First-principles data

a (10-10)-oriented rhombohedral K2AgNiBr6 surface (R-3) (6.3 Å thick film) was studied in HSE06, where its theoretical VBM–CBM gap equals 0.5 eV.
When SrSnO3 (perovskite, Pnma) is measured, the optical gap is 4.06 eV. Within B3LYP, rhombohedral strontium stannate (SrSnO3) (R-3c) is found to have a theoretical VBM–CBM gap of 3.8 eV.
tetragonal KGaTe2 (I-42d) was studied in LDA, where its theoretical VBM–CBM gap equals 1.2 eV.
Within HSE06, a (1 0 0)-oriented tetragonal WRu3 surface (I4/mmm) (9.5 Å thick film) is found to have a theoretical VBM–CBM gap of 0.0 eV.
The (110) surface of MgPtNiAl (F-43m) (12.8 Å film) was studied in PBEsol, where its theoretical VBM–CBM gap equals 0.0 eV.
Within HSE12, a 2D form of monoclinic AsSeCl (C2/m) (layer count 2) is found to have a theoretical VBM–CBM gap of 1.9 eV.
Within HSE06, a (1 1 0)-oriented cubic YScAgCu surface (F-43m) (9.7 Å thick film) is found to have a theoretical VBM–CBM gap of 0.0 eV.
tetragonal Mg4PtCu (I422) was studied in r²SCAN, where its theoretical VBM–CBM gap equals 0.0 eV.
rhombohedral BaGdO3 (R-3c) was studied in r²SCAN, where its theoretical VBM–CBM gap equals 0.0 eV.
Within PBEsol, a (11-20)-oriented rhombohedral CaLaAsSe surface (R3m) (8.6 Å thick film) is found to have a theoretical VBM–CBM gap of 0.8 eV.
Measurements on OsAl (Pm-3m) find a band gap of 0 eV (a metal, no gap). Within EV93, CsCl-type OsAl is found to have a theoretical VBM–CBM gap of 0.0 eV.
ZrCu2Ga (P63/mmc) was studied in LDA, where its theoretical VBM–CBM gap equals 0.0 eV.
a (1 1 0)-oriented orthorhombic HgZn2S3 surface (Cmc21) (7.6 Å thick film) was studied in HSE12, where its theoretical VBM–CBM gap equals 3.2 eV.
A 2D form of monoclinic copper(II) tetracyanoborate (CuB2C8N8) (C2/m) (1-layer-thick film) was studied in HSE06+D3, where its theoretical VBM–CBM gap equals 4.6 eV.
a (1 0 0)-oriented monoclinic Zr6B2CS3 surface (C2/m) (22.5 Å thick film) was studied in r2SCAN+SOC, where its theoretical VBM–CBM gap equals 0.0 eV.
Within LDA, a (1 0 0)-oriented monoclinic Zr2IrZn surface (P21/m) (10.1 Å thick film) is found to have a theoretical VBM–CBM gap of 0.0 eV.
Within HSE06, a (1 0 0)-oriented monoclinic Pt6Ni5Al surface (C2/m) (6.5 Å thick film) is found to have a theoretical VBM–CBM gap of 0.0 eV.
Within HSE12+SOC, a (1 0 0)-oriented tetragonal MgLaZn2In surface (I-4m2) (6.6 Å thick film) is found to have a theoretical VBM–CBM gap of 0.0 eV.
Within HSE06, orthorhombic Sr2MgBi2 (Cmc21) is found to have a theoretical VBM–CBM gap of 1.0 eV.
a (1 0 0)-oriented tetragonal NiCu2Si surface (I-4m2) (3.6 Å thick film) was studied in r2SCAN+rVV10, where its theoretical VBM–CBM gap equals 0.0 eV.
A (0 0 1)-oriented surface of triclinic potassium tribromide (KBr3) (P-1) (7.0 Å thick film) was studied in HSE06, where its theoretical VBM–CBM gap equals 3.3 eV.
a (1 0 1)-oriented tetragonal Co5Si surface (P4/mmm) (9.9 Å thick film) was studied in PBEsol, where its theoretical VBM–CBM gap equals 0.0 eV.
a (1 1 0)-oriented tetragonal Sc5RhAu4 surface (P4/mmm) (7.0 Å thick film) was studied in r²SCAN, where its theoretical VBM–CBM gap equals 0.0 eV.
monoclinic MgCdAgInS4 (Cm) was studied in HSEsol, where its theoretical VBM–CBM gap equals 1.4 eV.